First-principles data

The reaction Si2H6 → SiH3* + SiH3* on clean p(2×2)-reconstructed Si(100) surface with asymmetric dimers (in-plane cell area 1.18 nm²) was studied in r²SCAN+rVV10 (remark: this method missed its lab check on barriers; a lower path may exist; an approximate top, which may be no true saddle), where its barrier height measured from the adsorbed state equals 0.69 eV and its energy of the transition state with respect to the separated reactants equals 0.05 eV.